DFT results

Task: estimate the r²SCAN result for substitutional iodine on the tellurium site (next to 2 Ga) in orthorhombic AlGaS₂Te (Imm2) (1/6 substitution).
Answer: total magnetic moment per cell 0.999 μB and largest single-site spin moment (m_max) 0.160 μB

Task: estimate the PBEsol result for trigonal NiCuAl intermetallic (P3m1).
Answer: cell volume per atom 12 Å³ per atom

Q: What does LDA give for hcp Pb(0001) (P6₃/mmc) (17.5-Å-thick slab)?
A: The density of states N(E) averaged over approximately EF ± 0.2 eV is 0.494 states/eV per atom.

Q: What does WC give for orthorhombic tungsten molybdenum nitride (W₄MoN₅) (Amm2)?
A: The formation enthalpy is -0.5 eV per atom.

Q: What does MACE-MPA-0 (machine-learned potential) give for an atomically thin sheet of monoclinic zirconium tin sulfide (ZrSnS₄) (P2/m) (1L nanosheet) (remark: doubtful: it includes the strain energy of another functional's geometry)?
A: The formation enthalpy is -0.9 eV per atom.

Task: estimate the rev-vdW-DF2 result for monoclinic Zr₂SSe₃ (Cm).
Answer: calculated max. energy gap near EF 0.299 eV and calculated HOMO-LUMO gap 0.299 eV

Task: estimate the PBEsol result for VCrSe2 (P-3m1) (remark: not the ground state; without LO-TO splitting).
Answer: highest phonon wavenumber at q = 0 (without LO–TO splitting) 234 cm⁻¹

Q: What does PBE give for tetragonal SrTiO₃(100) (8.3-Å-thick slab)?
A: The surface formation energy is 0.9 J/m².

Task: estimate the r²SCAN result for the (100) surface of C54 TiGe2 (Fddd) (3.7 Å film).
Answer: surface formation energy 1.4 J/m²

Task: estimate the LDA result for monoclinic cesium manganese telluride (Cs₂MnTe₂) (C2/c).
Answer: calculated max. energy gap near EF 1.778 eV and calculated HOMO-LUMO gap 1.778 eV

Task: estimate the PBEsol result for substitutional indium on the palladium site in L10 PdAu (1/16 substitution).
Answer: substitutional energy -1.3 eV

Task: estimate the PBEsol result for hexagonal barium chloride (BaCl₂) (P6̄2m).
Answer: formation enthalpy -2.6 eV per atom
In the lab, BaCl2 (Pnma) shows a formation enthalpy of -855 kJ/mol, or -2.954 eV/atom (298 K).

Q: What does revPBE give for substitutional phosphorus on the carbon site in tetragonal hafnium carbide (HfC) (I4/mmm) (-0.8% biaxial strain in the (001) plane, 1/16 doping)?
A: The density of states N(E) averaged over approximately EF ± 0.4 eV is 0.150 states/eV per atom.

Q: What does WC give for substitutional aluminum on the indium site in monoclinic scandium indium nitride (Sc₃InN₄) (C2/m) (1/6 substitution)?
A: The calculated max. energy gap near EF is 0.687 eV and the calculated HOMO-LUMO gap is 0.687 eV.

Task: estimate the rev-vdW-DF2 result for orthorhombic TiGeSi(010) (Fdd2) (4.3-Å-thick slab).
Answer: workfunction 4.4 eV

Task: estimate the r2SCAN+D3(BJ) result for a neutral sulfur vacancy (site 4 of 5) in monoclinic Hf₃ZrS₅Se₃ (Pm) (vs. pure elements, 36 atoms/cell).
Answer: E_form 4.1 eV

Task: estimate the HSE03 result for the (111) surface of C (Fd-3m) (8.2 Å film, hydrogen-capped).
Answer: electron affinity χ 0.7 eV

Task: estimate the SevenNet-0 (machine-learned potential) result for monoclinic Zn₂CdGa₂GeO₈ (Cm).
Answer: formation enthalpy -1.5 eV per atom

Task: estimate the PBEsol result for the (110) surface of PdNiSi2 (Pmm2) (6.8 Å film).
Answer: workfunction 4.8 eV

Task: estimate the rev-vdW-DF2 result for chalcopyrite LiInTe₂.
Answer: calculated band gap 1.3 eV
As measured, LiInTe2 (I-42d) has a band gap of 1.46 eV (chalcopyrite).

Task: estimate the PBE result for Cd3Zn3S4Se2 (P3m1).
Answer: formation enthalpy -0.7 eV per atom

Task: estimate the PBE result for cubic silver lithium sulfide (AgLiS) (F4̄3m).
Answer: cell volume per atom 18 Å³ per atom

Q: What does HSE06@PBE give for an atomically thin sheet of monoclinic WMoS₃Se (Cm) (2-layer-thick film) (remark: doubtful)?
A: The ionization potential (IP) is 5.8 eV.

Q: What does LDA give for MnFeGaAs (P21)?
A: The net magnetic moment μ is 0.8 Bohr magnetons per atom.